Calculated properties

PtNi2Cu5 (Pbam), Ag substituting for Pt, 1 in 4
functional: DFT-r2SCAN
density of states within about 0.4 eV of the Fermi level: 0.739 states/eV per atom

Zr18Mo6PdRh11 (P-31m)
functional: HSE03
density of states within about 0.4 eV of the Fermi level: 0.471 states/eV per atom

SrPtAu11 (P-1)
functional: vdW-DF3-opt1
density of states within about 0.4 eV of the Fermi level: 0.292 states/eV per atom

B3AlSb3As (Pmm2)
functional: DFT (LDA)
density of states within about 0.4 eV of the Fermi level: 0.065 states/eV per atom

BaZnGa2Al (I-4m2), neutral aluminum-on-zinc antisite defect, 25 atoms per supercell
functional: DFT-PBEsol
density of states within about 0.4 eV of the Fermi level: 0.301 states/eV per atom

Ca2Zn2Bi3 (P-1), neutral bismuth interstitial, 28 atoms per supercell
functional: DFT-r2SCAN
density of states within about 0.4 eV of the Fermi level: 0.209 states/eV per atom

Sc4SiTe3 (P2/c), neutral Si vacancy, 32-atom cell
functional: DFT-HSE06
density of states within about 0.4 eV of the Fermi level: 0.448 states/eV per atom

γ-Ti3O5, titanium-site bismuth (site 1 of 2), substituted fraction x = 1/12
functional: BEEF-vdW
density of states within about 0.4 eV of the Fermi level: 0.518 states/eV per atom

PtCuAl2 (Fm-3m), neutral platinum vacancy defect, 32 atoms per supercell
functional: WC
density of states within about 0.4 eV of the Fermi level: 0.238 states/eV per atom

MAX-phase Ta2GaC, gallium-site silver, substituted fraction x = 1/8
functional: DFT-HSE06
density of states within about 0.4 eV of the Fermi level: 0.292 states/eV per atom

GeSiCSn (Pm)
functional: DFT (LDA)
density of states within about 0.4 eV of the Fermi level: 0.156 states/eV per atom

V9Mo2 (C2/m), vanadium-site zirconium (site 3 of 5), doped with 3.7% zirconium
functional: rev-vdW-DF2
density of states within about 0.4 eV of the Fermi level: 1.349 states/eV per atom